DFT results

Ca₃SSe₂ [P-3m1] / DFT-r2SCAN / V/N 25.2 Å³/atom